Simulation summary

compound	functional	remark	segregation energy from the Ir lattice interior, most stable bulk site as reference (negative = stable segregation) [eV]
Pd migration along the Σ5 (210)[001] symmetric tilt grain boundary in fcc Ir	r2SCAN	this method missed its lab check	-0.57